Simulation summary

Within r2SCAN+rVV10, the La-Ir compound La₂Ir (space group P3̄m1) is found to have an avg. Bader charge (La) of 1.02 e and an avg. Bader charge (Ir) of -2.04 e.
Within r2SCAN meta-GGA, Sc3Ni2Zn (space group P4/mmm) is found to have an avg. Bader charge (Sc) of 1.47 e, an avg. Bader charge (Ni) of -1.59 e and an avg. Bader charge (Zn) of -1.23 e.
Within r2SCAN+rVV10, RbKPtS2 (space group Imm2) is found to have an avg. Bader charge (Rb) of 0.78 e, an avg. Bader charge (K) of 0.80 e, an avg. Bader charge (Pt) of 0.06 e and an avg. Bader charge (S) of -0.82 e.
Within r2SCAN meta-GGA, the Sc-Hf-Au compound Sc₄HfAu₅ (space group P4/mmm) is found to have an avg. Bader charge (Sc) of 1.66 e, an avg. Bader charge (Hf) of 1.65 e and an avg. Bader charge (Au) of -1.66 e.
Within r2SCAN meta-GGA, Ag6SnBi (space group Pmm2) is found to have an avg. Bader charge (Ag) of -0.05 e, an avg. Bader charge (Sn) of 0.22 e and an avg. Bader charge (Bi) of 0.11 e.
Within r2SCAN+rVV10, KLiSnSe₂ (potassium lithium tin selenide) (space group C2/m) is found to have an avg. Bader charge (K) of 0.82 e, an avg. Bader charge (Li) of 0.87 e, an avg. Bader charge (Sn) of 0.72 e and an avg. Bader charge (Se) of -1.20 e.
MnAuTe4 (space group P2/m) was studied in r2SCAN+rVV10, where its avg. Bader charge (Mn) equals 0.92 e, its avg. Bader charge (Au) equals -0.28 e and its avg. Bader charge (Te) equals -0.16 e.
CaPt2In3 (space group Pn-3m) was studied in r2SCAN meta-GGA, where its avg. Bader charge (Ca) equals 1.36 e, its avg. Bader charge (Pt) equals -1.45 e and its avg. Bader charge (In) equals 0.51 e.
Rb3Mn2Br4Cl3 (space group Immm) was studied in r2SCAN+U+rVV10, where its avg. Bader charge (Rb) equals 0.87 e, its avg. Bader charge (Mn) equals 1.41 e, its avg. Bader charge (Br) equals -0.76 e and its avg. Bader charge (Cl) equals -0.79 e.
Within r2SCAN meta-GGA, B₆Ba₈N₁₂Sr (space group Pm3̄m) is found to have an avg. Bader charge (Ba) of 1.51 e, an avg. Bader charge (Sr) of 1.56 e, an avg. Bader charge (B) of 2.08 e and an avg. Bader charge (N) of -2.17 e.
V2OF5 (space group Pc) was studied in r2SCAN+U, where its avg. Bader charge (V) equals 2.24 e, its avg. Bader charge (O) equals -0.90 e and its avg. Bader charge (F) equals -0.71 e.
Within r2SCAN+rVV10, KCeHgCl6 (space group P-31c) is found to have an avg. Bader charge (K) of 0.87 e, an avg. Bader charge (Ce) of 2.09 e, an avg. Bader charge (Hg) of 0.97 e and an avg. Bader charge (Cl) of -0.66 e.
ordered Ba₀.₁₂₅Sr₀.₅Ca₀.₃₇₅ (space group P4/mmm) was studied in r2SCAN meta-GGA, where its avg. Bader charge (Ba) equals 0.37 e, its avg. Bader charge (Sr) equals 0.72 e and its avg. Bader charge (Ca) equals -1.09 e.
Within r2SCAN meta-GGA, EuMg₂Al₂N₄ (europium magnesium aluminum nitride) (space group Cm) is found to have an avg. Bader charge (Eu) of 1.41 e, an avg. Bader charge (Mg) of 1.68 e, an avg. Bader charge (Al) of 2.46 e and an avg. Bader charge (N) of -2.42 e.
Within r2SCAN meta-GGA, Zr₅Zn₂Sb (zirconium zinc antimonide) (space group I4/mcm) is found to have an avg. Bader charge (Zr) of 0.99 e, an avg. Bader charge (Zn) of -1.52 e and an avg. Bader charge (Sb) of -1.92 e.
Within r2SCAN meta-GGA, vanadium beryllide (space group I4/mmm) is found to have an avg. Bader charge (V) of 0.84 e and an avg. Bader charge (Be) of 1.04 e.